formula  space group  case  theory  remark  ΔEf [eV]
GaPOS3  P1  neutral P-on-Ga antisite, 36-atom cell, from the pure elements  HSE06  -  3.28
Mg2PdGa8  P4/mmm  neutral magnesium-site vacancy, 33-atom cell, from the pure elements  HSE06  doubtful: it includes the strain energy of another functional's geometry  0.30